Cu impurity at the bcc-Mo Σ13(510)[001] STGB, preferred segregation site, areal solute density 1/0.76 nm⁻² / r²SCAN / smallest Cu-Mo spacing around the Cu solute 2.47 Å / atoms-in-molecules (AIM) charge of the Cu solute atom -0.81 e / Voronoi cell volume of the Cu solute 12.7 Å^3